Calculated properties

Pd<sub>3</sub>Ca<sub>2</sub>Sb<sub>4</sub> (space group No. 139), neutral palladium interstitial, relative to the pure elements, supercell of 36 atoms
functional: SevenNet-0 (machine-learned potential)
energy of formation: -0.13 eV

GaV<sub>8</sub>C<sub>4</sub> (space group No. 2)
functional: DFT-HSE06
density of states within about 0.4 eV of the Fermi energy: 0.445 states/eV per atom

A15 PtMo<sub>3</sub> (space group No. 223), zinc substituting for platinum, 1-in-8 replacement
functional: DFT-HSE06
substitution energy: 0.46 eV

CoUP<sub>2</sub>(100) surface (space group No. 129), 3.6-Å-thick slab
functional: DFT-r2SCAN
total magnetic moment per atom: 0.64 μ_B/atom

Ag<sub>3</sub>SeF<sub>2</sub>(010) surface (space group No. 71), 7.7-Å-thick slab
functional: DFT-PBEsol
density of states within about 0.2 eV of the Fermi energy: 0.231 states/eV per atom

InGa2AsSb2 (space group Cm)
functional: DFT-r2SCAN
lattice parameter a: 14.35 Å
b-axis length: 4.321 Å
cell length c: 6.121 Å
D<sub>calc</sub>: 5.529 g/cc
average nearest-neighbor distance: 2.569 Å
∠(a, c) of the conventional cell: 115.0 degrees

Ca<sub>2</sub>NH(110) surface (space group No. 227), 8.8-Å-thick slab
functional: DFT (LDA)
valence band maximum below the vacuum level: 2.68 eV

MoTaSiC<sub>3</sub> (space group No. 156), germanium substituting for carbon (next to 3 Mo and 1 Ta), 1-in-12 replacement
functional: DFT-r2SCAN
lattice parameter a: 3.228 Å
cell length c: 8.633 Å
average distance from the impurity site to the 4 nearest atoms: 2.503 Å
relative change in volume per atom: 4.795 %

BaB<sub>6</sub> (space group No. 221), neutral barium vacancy, in the boron-rich limit, using a cell of 28 atoms
functional: DFT-PBEsol
remark: doubtful
energy of formation: 3.03 eV

Ta<sub>4</sub>GeS<sub>7</sub> (space group No. 160), well-separated dopants
functional: DFT-HSE06
density of states within about 0.4 eV of the Fermi energy: 0.343 states/eV per atom

Al<sub>3</sub>Ga<sub>4</sub>As<sub>6</sub>Sb (space group No. 8), neutral antisite arsenic on the aluminum sublattice (site 1 of 3), relative to the pure elements, supercell of 56 atoms
functional: PET-OMat-S (machine-learned potential)
energy of formation: 1.81 eV

Mg4Pd3In (space group P4/mmm), Sn substituting for Mg, 1 in 16
functional: DFT (LDA)
remark: doubtful: it includes the strain energy of another functional's geometry
substitution energy: 0.36 eV

cooperite (PtS), tantalum substituting for platinum, 1-in-16 replacement
functional: DFT-PBEsol
remark: doubtful
net spin magnetization integrated over the cell: 0.199 μ_B
maximum spin magnetic moment on a single atom: 0.047 μ_B

Sr<sub>2</sub>OPo (space group No. 129), neutral oxygen vacancy, simulation box of 32 atoms
functional: optB88-vdW
net spin magnetization integrated over the cell: 0.000 μ_B
maximum spin magnetic moment on a single atom: 0.000 μ_B

Al<sub>4</sub>CuPdY<sub>2</sub> (space group No. 38)
functional: DFT-PBEsol
Debye temperature from elastic constants: 425.3 K

BiZr<sub>2</sub>Sc<sub>2</sub>As (space group No. 107), tin substituting for bismuth, 1-in-5 replacement
functional: DFT-HSE06
density of states within about 0.4 eV of the Fermi energy: 0.724 states/eV per atom